Calculated properties

| Formula | Symmetry | Case | Functional | Remark | Result |
|---|---|---|---|---|---|
| Pt₃La₄ | No. 167 | - | r2SCAN meta-GGA | - | shear modulus 16 GPa; Young modulus 44 GPa |
| CuGd₃O₆ | No. 2 | temperature: 300 | Boltzmann equation in r²SCAN+U | without scattering by spins | average lattice thermal conductivity at 300 K (r2SCAN+U) 3.63 W/m·K; minimum over directions of the lattice thermal conductivity κl at 300 K from Boltzmann transport using r2SCAN with a Hubbard U correction 3.02 W/m·K; κL,max/κL,min at 300 K from the r²SCAN+U phonon BTE 1.33 |
| Hf₆ScN₈ | No. 225 | - | r2SCAN meta-GGA | - | room-temperature resistivity 16.5 μΩ cm |
| VNb₄SrO₁₂ | No. 1 | - | r²SCAN+U | - | heat of formation -2.96 eV/atom |